Simulation summary

- gas-phase addition TS for RuOF4 + HBr → Ru(OH)BrF4, singlet path: ωB97X-D3(BJ) (remark: spin-contaminated) imaginary frequency magnitude 1319 cm^-1, Hirshfeld charge of the first reactant fragment -0.10 e, absolute value of the total spin population summed over the first reactant's atoms 0.00
- Nb at the (21-31) twin boundary in hcp Ru, one solute atom per 0.93 nm²: GGA-PBEsol (remark: only its sign in r2SCAN was checked against measurements) ΔW_sep per solute atom (Rice-Wang), solute at the most stable site of either fracture surface, negative for embrittlement -0.17 eV
- (110) surface of α-PbO2-type (Pbcn) GeO2, with water at a chemical potential of -1.0 eV from a free molecule's energy at 0 K, lowest termination found: r2SCAN+rVV10 (remark: this method missed its lab check) γ_surf 0.66 J m⁻²
- borophosphosilicate glass with three B and two P to 14 Si (modelled as Si28B6P4O75), reaction P=O + HCl → P(Cl)-OH of one molecule with one P=O bond, at one 1.45 Å bond picked for a low transition state, with the attacked P bonded to 4 O, and the double bond's O to 1 P, in the product: r2SCAN+rVV10 (remark: the glass is a bond-switching model) d(P–O) between the attacked P and the double bond's O 1.58 angstrom, P–Cl distance (attacked atom to the molecule's Cl) 2.21 angstrom, distance between the Cl of the molecule and the transferred H 3.57 angstrom, interatomic separation of the double bond's O and the transferred H 0.98 angstrom
- Ir-site Ti at the [1-10] symmetric tilt Σ3 (112) grain boundary in CsCl-type IrAl, one solute atom per 0.88 nm²: r²SCAN (remark: not checked against measurements) ΔW_sep per solute atom (Rice-Wang), solute at the most stable site of either fracture surface, negative for embrittlement -1.63 eV, change in work of separation per unit area (solute at its most stable site on either fracture surface) -0.30 J m⁻², fracture-surface segregation energy, lowest over the sites of both surfaces, relative to substitutional solute in bulk IrAl (negative = attractive) -2.13 eV
- MgZnO2 (Pmc21) with Ga replacing 6.25% of the Mg atoms, i.e. 1.3×10²¹ Ga atoms per cm³, ordered alloy, periodic array of neutral dopants, at the undoped r2SCAN lattice, no spin-orbit coupling: HSE06 on r2SCAN geometries (remark: not checked against measurements) free-electron count per dopant 1, calculated Eg (undoped host) 3.844 eV
- (010)-oriented 180° domain boundary in polar orthorhombic Hf0.750Ti0.250O2, space group Pca2_1, with the tetragonal pattern reversed and the polar layers in register, which is locally Pbca, one random arrangement of 168 sites: r2SCAN on r2SCAN+rVV10 geometries (remark: not checked against measurements) domain-wall energy 10 mJ/m²
- the third intermediate in the aqueous cleavage of the Si-N bond of Si(OSiH3)(NH2)2-NHSiH3 (a cluster model of silicon oxynitride) by HF with HCl, 3 further explicit waters, etchant at 1 mol/L, its parts already together, associative path; at this point: adduct: ωB97M-V/SMD//B3LYP-D4 Wiberg bond index (WBI) for the Si-N bond to the departing group 0.48, IAO net charge q(Si) of the central atom 1.81 e, IAO charge on the leaving N -0.94 e, Si-F Wiberg bond order (new bond) 0.51
- diamond cubic elemental silicon, defect pair of selenium on a lattice site and an oxygen interstitial, charge +1, spin 1/2, about Cs symmetry, nucleus: Si with 3 Si at 2.34 Å and 1 Se at 2.43 Å, 4.22 Å from the atom with the most spin: HSE (remark: probably depends on the cell's size; the isotropic part lacks core polarization) A_iso(²⁹Si) -5.62 MHz, b(²⁹Si) (A∥ = a + 2b) -7.07 MHz
- cubic wolfram (No. 223), gold diffusion by exchange with a vacancy, on W's site, paired with a vacancy of W: optB86b-vdW on r2SCAN geometries (remark: not checked against measurements) migration barrier in all three dimensions 3.27 eV, E_saddle,max (solute hops) − E_min (solute–vacancy pair) 2.13 eV, binding energy of the solute–vacancy pair (positive values mean binding) 0.48 eV
- a single Au adatom at an A step (with a square microfacet) of Ti(0001): RPBE (remark: the same calculation in r2SCAN+rVV10 missed its lab check on metal adatoms) E_ads(step foot) relative to the gas-phase atom (negative = exothermic) -4.045 eV
- first transition state in the aqueous cleavage of the Si-C bond of Si(OSiH3)2(OH)-CH3 (a cluster model of a low-k organosilicate) by water (helped by NH3), 3 further explicit waters, etchant at 1 mol/L, associative path; at this point: Si-O forms and H transfer: ωB97M-V/SMD//B3LYP-D4 Wiberg bond index (WBI) for the Si-C bond to the departing group 0.79, IAO net charge q(Si) of the central atom 1.76 e, IAO charge on the leaving C -0.91 e, Si-O Wiberg bond order (forming bond) 0.38